VASP (LDA) predicts that 20 nm of Si with 4×10²⁰ cm⁻³ As on 1×10¹⁸ cm⁻³ In, after 2 s at 1050 °C with 3 times the interstitials has a dopant drive-in of 5.60 nm, a sheet resistance R_sq of 353 Ω/sq, an inverse slope of the doping profile at the junction of 0.690 nm/decade and an electrically active surface concentration of 14.0 10¹⁹ cm⁻³.